Crystal	Case	Method	Remark	Average Born dynamical charge of Al transverse to the c axis [e]	Mean transverse (Born) effective charge Z*T of Al for displacement and polarization along c [e]	Average Born dynamical charge of Fe transverse to the c axis [e]	Mean transverse (Born) effective charge Z*T of Fe for displacement and polarization along c [e]	Average Born dynamical charge of N transverse to the c axis [e]	Mean transverse (Born) effective charge Z*T of N for displacement and polarization along c [e]
AlN (wurtzite), Fe content 25% of cation sites	zero pressure, one Al36Fe12N48 SQS	r2SCAN+rVV10	the gap is narrow, which makes responses unsure; an electronic state is unsure	2.66	2.79	2.32	2.63	-2.58	-2.75